Simulation summary

Crystal  Symmetry  System  Functional  Vacuum work function [eV]
Pd₆AuZn₂  Fmmm, no. 69  (001) surface plane, d_slab = 12.0 Å  PBEsol  5.1